Computed values

Calculations on BaSrMn2O6 (P-6m2) (+2.4% uniaxial strain along [1-100]) with DFT (PBE) (remark: not the ground state) yield a volume of 13.6 A^3/atom. Calculations on MgCdZn2O4 (Pm, No. 6) with DFT (PBE) (remark: without LO-TO splitting) yield a top zone-centre optical mode of 634 cm-1. Calculations on SnSi3 (P-4m2, No. 115) (applied [001]–[100] shear of +3.6%) with GFN1-xTB (tight binding) yield an elastic strain energy of 3.774 meV per atom and a τ of 1.394 GPa. With DFT (r2SCAN), we obtain for Th3Al2 (P4/mbm, No. 127) (+1.5% equibiaxial strain in (001)) a lattice strain Δd/d_0 of the (001) planes of -1.663 %. Calculations on chromium difluoride (P2_1/c, No. 14) (ε_[100] = +2.25%, uniaxial) with DFT (r2SCAN) yield a net spin moment of 1.33 Bohr magnetons per atom. With GFN1-xTB (tight binding), we obtain for In3P2As (C222, No. 21) (ε_[010] = +0.5%, uniaxial) a volume of 27.1 A^3/atom. Calculations on Hg2AsI (R3m, No. 160) with PET-MAD-S 1.6 (machine-learned potential) yield an elastic stiffness constant C44 of 2.86 GPa and a Poisson's ratio (Voigt–Reuss–Hill average) of 0.370. Calculations on ReFeB8 (C2/m, No. 12) with DFT (PBE) yield a mean bond length between the Re site and its 12 nearest neighbours of 2.249 angstrom. With r2SCAN+D3(BJ), we obtain for Sn2SSe3 (P-3m1, No. 164) (ε_[1-100] = +2%, uniaxial) a conduction-band effective mass of 0.30 m_0. With hybrid DFT (HSE06), we obtain for Li2SbAsO6 (R-3, No. 148) (R-3 site ordering, fraction of unlike pairs = 100%) a computed energy gap of 5.17 eV. Measurements on SiC (F-43m) find a density of 3.21 g/cm³ (β, cubic, theoretical) and a = 4.348 Å (cubic). With DFT (r2SCAN), we obtain for beta-carborundum a calculated density of 3.224 g/cc, a mean nearest-neighbour distance of 1.886 angstrom, a cell length a of 4.355 angstrom and a minimum Si–neighbor distance d_min of 1.886 angstrom. Calculations on SnGeSe2 (Pm, No. 6) with DFT (PBEsol) yield a d_min(Se–first shell) of 2.619 angstrom and a longest Se bond length in the first coordination shell of 3.246 angstrom. With DFT-LDA, we obtain for CsCd4P3 (R-3m, No. 166) a ΔE_f of -0.18 eV per atom. With LAK, we obtain for Sn3Se4Te2 (P-3m1, No. 164) (remark: doubtful: it includes the strain energy of another functional's geometry) a ΔE_f of -0.16 eV per atom. Calculations on alpha-germanium(IV) nitride (-0.8% equibiaxial strain in (0001)) with revPBE yield a computed direct band gap of 2.523 eV. With DFT (r2SCAN), we obtain for Cd2GeSiO6 (R3) (+1.6% uniaxial strain along [0001]) a static ε_r of 12.6.